Simulation summary

TaC (Fm-3m), interstitial W | optB86b-vdW on r²SCAN geometries (remark: not checked against measurements) | E_sol(W) vs. bulk W: 11.44 eV
fluorinated silicate glass (SiOF) containing 7 at.% F (Si₃₆F₈O₆₈ cell), one Xe atom, energetically preferred site in one glass model, centered 3.01 Å from the nearest atom of the unperturbed network, closest approach Xe–F at 3.14 Å | rev-vdW-DF2 on r²SCAN+rVV10 geometries (remark: not checked against measurements; the glass is a bond-switching model) | incorporation energy relative to the isolated gas species (negative if bound): -0.23 eV
AlIr (No. 221), S trapped at a vacancy of Al, S with 6 Ir and 2 Al neighbors, incl. vacancy formation, μ_S from H₂S with H₂ released, μ_Al from pure Al | PBEsol on rescaled r²SCAN geometries (remark: not checked against measurements; the real crystal is probably full of vacancies, unlike this ideal one) | energy of solution ΔE_sol (ZPE not included): 4.44 eV | solution energy E_sol with r²SCAN ZPE: 4.35 eV
TiSi₂ (No. 70), B interstitial defect, ground-state configuration, B adjacent to 4 Si and 2 Ti, for B₂H₆ reacting to give dissolved B and free H₂ | RPBE on rescaled r²SCAN geometries (remark: not checked against measurements) | energy of solution ΔE_sol (ZPE not included): 0.81 eV | solution energy E_sol with r²SCAN ZPE: 0.48 eV